Computed values

Formula; Symmetry; Case; Theory; Remark; Result
NiAsO2; P1; neutral nickel vacancy (next to 3 As and 2 O), 32-atom cell; HSEsol; not the ground state; "calculated largest Eg near the Fermi energy 0.718 eV; calculated E_gap (HOMO-LUMO) 0.718 eV; cell spin magnetic moment 8 Bohr magnetons; maximum site-projected spin moment 1.688 Bohr magnetons"
Sc6As2Se3S; C2; -; BEEF-vdW; -; ΔEf -1.57 eV atom⁻¹
Fe3GaAl; R-3m; Cd substituting for Al, 16.7% Cd; SOGGA; -; "N(E) within ~0.4 eV of EF 0.788 states/eV per atom; spin polarisation near the Fermi level -28.91 %; cell spin magnetic moment 33.14 Bohr magnetons; maximum site-projected spin moment 1.916 Bohr magnetons"
Cd2Zn2Se3Te; R3m; (11-20) surface, 6.3 Å film; HISS+SOC; -; calculated minimum direct band gap 2.598 eV
Tl2HgSnTe4; I-42m; (100) surface, 8.4 Å film; mBEEF; doubtful: it includes the strain energy of another functional's geometry; surface energy 0.09 J/m2
Cd3ZnS3Se; Cm; (010) surface, 4.1 Å film; HSE06; -; surface energy 0.27 J/m2
Ta2Pd; Fmmm; (100) surface, 12.7 Å film; optB88-vdW; -; WF 4.29 eV
SrNiAgGe; P4/nmm; -; PBEsol; -; K0 54 GPa
Ni5SnSe2; I4/mmm; -; PBEsol+DMFT; -; "largest paramagnetic-state d-shell local moment at long times 0.099 Bohr magnetons; largest unscreened (instantaneous) d-shell local moment 1.019 Bohr magnetons; m*/m_band 1.420"
TaSn2SSe5; Cm; -; r2SCAN+D3(BJ); -; N(E) within ~0.2 eV of EF 0.192 states/eV per atom
Cd2SPo; I-42d; selenium-on-polonium substitution, 1 in 8; r2SCANh; -; "calculated largest Eg near the Fermi energy 0.947 eV; calculated E_gap (HOMO-LUMO) 0.947 eV"
BeZnSe2; Pmn21; -; HSE06; -; "lattice constant a 3.820 angstrom; unit cell dimension b 7.694 angstrom; c-axis lattice parameter 5.420 angstrom; ρ_calc 4.844 g/cm3; ⟨dNN⟩ 2.280 angstrom; closest atom–atom distance 2.222 angstrom"